Calculated properties

[rigid-ion Morse (force field)] Sc2TiGeO7 (Cm, No. 8): incompressibility = 151 GPa
[GGA-PBEsol] CuNiIn3 (P3m1, No. 156): intrinsic resistivity at 300 K = 6.9 uOhm cm
[optB88-vdW] perovskite Ti3AlC (remark: without LO-TO splitting): highest Γ-point phonon frequency = 685 cm-1
[PET-OMAD-S (machine-learned potential)] Ba2AuSi (R3m, No. 160): V/N = 38.1 Å^3/atom
[HSE] BaAl2GaSi (I4mm, No. 107): V/N = 21.8 Å^3/atom
[vdW-DF-C09] NaLuPo2 (R-3m, No. 166) (remark: without LO-TO splitting): highest Γ-point phonon frequency = 170 cm-1
[GGA-PBEsol] ZrCuAg2 (I4/mmm): calculated Eg = 0.00 eV
[r²SCAN] BaCaCdSe3 (Cmcm): V/N = 29.1 Å^3/atom
[r²SCAN] Pd2Cu (P63/mmc, No. 194): ρλ along the c-axis = 9.452 10⁻¹⁶ Ω m²
[GGA-PBEsol] Ba2AuSb (Fm-3m): E_form = -0.91 eV atom⁻¹
[Stillinger-Weber (force field)] Hg4SSeTe2 (I-42m) (remark: without LO-TO splitting): highest Γ-point phonon frequency = 324 cm-1
[PET-OMAD-S (machine-learned potential)] TiMoSi (Fmmm, No. 69): E_form = -0.61 eV atom⁻¹
[GGA-PBEsol] Ag2SiSTe2 (Cmc21): shear sound speed (polycrystalline) = 1.607 km/s, θD from elastic constants = 182.4 K
[MS0] Sn3ZnO4 (Amm2) (remark: doubtful: it includes the strain energy of another functional's geometry): E_form = -1.27 eV atom⁻¹
[HSE] CrAg3Te4 (P-43m, No. 215): incompressibility = 14 GPa
[GGA-PBEsol] BiInS3 (R-3, No. 148): incompressibility = 72 GPa